Calculations on a C atom (in C16H40N4Ta, which has no bond to the surface; bonded to 3 H and C; one of 9 alike) of reacted Ta(NtBu)(NEt2)3 (turned into C16H40N4Ta (with H from the slab, with no bond to the surface)) on β-Si3N4(0001) termination carrying 6.0 OH + 6.0 NH per nm² (surface coverage 0.67 nm⁻²) with PBEsol ΔSCF on r²SCAN+rVV10 geometries (remark: its lab check passed, but had no case like this; the surface is metastable, as it has a lower form; other products may be lower) yield a core-level C 1s binding energy (from the vacuum level of the adsorbate-free surface, calibrated to one measured line) of 290.81 eV.
With GGA-PBEsol, we obtain for the band of the Si-O stretch of OH bonded to Hf and Si (one mode per cell) at the reacting site before the step O-Hf(OMe)3* + H2O → O-Hf(OH)(OMe)2* + MeOH (earlier: Hf(OMe)4 monomer binds at O-H and loses OMe as MeOH) on hydroxylated α-cristobalite SiO2(101) (single silanols, 4.9 OH/nm²) (1.6 nm² supercell) (remark: such values missed their lab check in r2SCAN+rVV10) a harmonic wavenumber of 835 cm-1.
With r²SCAN + harmonic transition-state theory, we obtain for a regular Si-Si bond near the SiO2/Si(001) interface (model 3) (1.6 Å into the Si from interface 1, total charge 0, reaction: Si-Si + NH3 → Si-NH2 + H-Si) (remark: one path at one site in one model; more than one step, with one saddle converged; only H's modes are counted; no tunnelling; not checked against measurements) a kinetic isotope effect on the forward rate, hydrogen over deuterium (at 125 °C) of 4.7, a kinetic isotope effect on the forward rate, hydrogen over deuterium (at 400 °C) of 2.6, a kinetic isotope effect on the reverse rate, hydrogen over deuterium (at 125 °C) of 1.9 and a kinetic isotope effect on the reverse rate, hydrogen over deuterium (at 400 °C) of 1.6.
With r2SCAN meta-GGA, we obtain for polar orthorhombic (Pca21) ZrO2 with Er on 6.25% of the cation sites and compensating vacancies on 1.56% of the O sites ((111) film at +2% biaxial strain, one quasi-random Zr30Er2O63 cell, uniform polarization reversal through the tetragonal structure) (remark: not checked against measurements) a switching barrier of 19.9 meV per formula unit, an energy of the reversed state relative to the start, with the dopants left in place of 9.8 meV per formula unit and a spontaneous polarization (half the charge switched along c) of 39.9 μC/cm².
Calculations on C migration by the interstitial mechanism in VSi2 (P6222) with r2SCAN meta-GGA (remark: not checked against measurements; reaching this path from the most stable site may cost more) yield a migration barrier for diffusion in three dimensions (without zero-point energy) of 1.44 eV and a migration barrier for diffusion in three dimensions (with zero-point energy) of 1.42 eV.
Calculations on the band of the N-C stretch of CH3 bonded to N (mixed with the N-C stretch of CH2 bonded to C and N; C-C stretch of CH3 bonded to C; the higher in wavenumber of 2 such; one mode per cell) at the reacting site after the step O-H* + Hf(NEtMe)4 → O-Hf(NEtMe)3* + HNEtMe on Si(100)-(2×1) surface made up of H–Si–Si–OH dimers with all OH groups on one side of the row (1.2 nm² supercell) with GGA-PBEsol (remark: the product may have lower forms) yield a harmonic wavenumber of 1136 cm-1.
With r²SCAN-D4/SMD//B3LYP-D4 with no outer waters, we obtain for the aqueous conversion of [Fe(C7H4O3)(H2O)4]⁺ (octahedral, sextet, ligand bound by 1 carboxyl O and 1 phenolic O) to [Fe(C7H5O3)(OH)(H2O)3]⁺ (octahedral, sextet, ligand bound by 2 carboxyl O, protonated at phenolic O) (balanced by liquid water; ligand, in any protonation state: salicylate) (remark: not checked against measurements) a standard Gibbs energy change at 25 °C of 22.9 kJ/mol.
Calculations on a nearest-neighbor La_Zr–Ti_Zr pair in monoclinic ZrO2 (P21/c) (charge -2, spin 1/2, about C1 symmetry, nucleus: Ti with 7 O at 1.92 to 2.66 Å, part of the defect and with the most spin) with HSE06 hybrid DFT (remark: transition-metal guests' couplings missed their lab check; much of the isotropic part may be the PAW potential's error; the orbital term is left out, and may be large) yield an isotropic ⁴⁷Ti hyperfine coupling a of 44.9 MHz.
Calculations on an O atom (bonded to 2 Ga and 1 Zn; 2.32 Å from the defect) at an O vacancy holding one H (charge -1; as H on metal; the missing O was bonded to 1 Ga and 3 Zn; nearest metals Zn at 1.7 Å, Ga at 1.7 Å, Zn at 1.8 Å, Zn at 2.1 Å and Zn at 3.7 Å) in amorphous Ga-Zn mixed oxide with a molar Ga-to-Zn ratio of 1:1 with r2SCAN meta-GGA (remark: such values missed their lab check; a learned potential made the glass; it may ionize in a larger cell; metals trap two of the electrons) yield a quadrupole coupling C_Q of ¹⁷O of 5.44 MHz and a field-gradient asymmetry η of 0.17.
With harmonic transition-state theory on rev-vdW-DF2, we obtain for splitting of chemisorbed AlH2(CH2CHCH2) into adsorbed AlH(CH2CHCH2) and a hydrogen adatom on Al-terminated Ni2Al3(10-11) (remark: this method missed its lab check on barriers; the barrier may be too low, as DFT didn't follow the whole path) a log10 of the forward rate constant in s⁻¹ (200 °C) of 8.2, a log10 of the forward rate constant in s⁻¹ (300 °C) of 9.2, a log10 of the forward rate constant in s⁻¹ (400 °C) of 9.9, a log10 of the backward rate constant in s⁻¹ (300 °C, per site at unit coverages) of 6.3 and a log10 of the reaction probability per collision from the gas (300 °C) of 0.0.
Calculations on the gas-phase RhCl(PF3)2 + Al(C2H5)3 ligand-exchange product complex before dissociation into Rh(C2H5)(PF3)2 and Al(C2H5)2Cl (calculated as a singlet) with ωB97X-D3(BJ) yield a Al-Cl distance (bond that the reaction forms) of 2.13 Å and a Al-Cl Mayer bond order (bond that the reaction forms) of 1.11.
With r²SCAN ΔSCF on r²SCAN+rVV10 geometries, we obtain for an O atom (in ClOW; bonded to W, and to W of the surface) of reacted WOCl4 (split into ClOW (on W) and 3 × Cl (on W)) on adsorbate-free W (110) facet (surface coverage 0.88 nm⁻²) (remark: its lab check passed, but had no case like this; other products may be lower) a core-level O 1s binding energy (from the Fermi level, calibrated to one measured line) of 530.02 eV.
Calculations on antipolar Pbca HfO2 co-doped with 6.25% Y and 6.25% Gd on the cation sublattice and charge-compensated by 3.12% vacancies on the O sublattice (zero external stress, random alloy modelled by one Hf28Y2Gd2O62 SQS) with DFT-LDA (remark: not checked against measurements) yield an energy relative to the polar Pca21 phase of -3.9 meV per formula unit.
With r2SCAN meta-GGA, we obtain for a free-standing 0.98 nm diameter [001] nanowire of Cu3Al (Pmmn) (with the a axis shorter than b, 28 atoms per repeat, as Al7Cu21) a mean change in bond length on relaxing from the ideal cut of -1.2 % and a largest distance between nuclei across the wire of 8.9 Å.
Calculations on a Ga atom (neighbours O at 1.81, 1.88 and 1.93 Å; nearest metal Ga at 2.79 Å; 1.62 Å from the defect) with the most spin in its sphere at an O vacancy with one H 3.0 Å away (charge 0; as H on metal; the missing O was bonded to 3 Ga; the metals nearest to the vacant site are Ga at 1.6 Å, Ga at 1.8 Å, Ga at 2.2 Å, Ga at 3.5 Å and Ga at 3.5 Å) in amorphous In-Ga mixed oxide with a molar In-to-Ga ratio of 1:5 with LAK on r²SCAN geometries (remark: not checked against measurements; a learned potential made the glass; the isotropic part lacks core polarization; this form is never the stable one in HSE06) yield an isotropic ⁶⁹Ga hyperfine coupling of 2088 MHz, a principal ⁶⁹Ga hyperfine value (smallest in size) of 2013 MHz, a principal ⁶⁹Ga hyperfine value (middle in size) of 2016 MHz and a principal ⁶⁹Ga hyperfine value (largest in size) of 2236 MHz.
Calculations on Ti_ads on free-standing monolayer puckered SnSe with HSE06 hybrid DFT (remark: the same atoms are lower as another defect; an unsure charge correction; a charge is only barely stable; such values missed their lab check) yield a transition level above valence band (-1/-2) of 1.58 eV, a transition level below conduction band (-1/-2) of 0.02 eV and a transition level relative to the vacuum level (-1/-2) of -3.19 eV.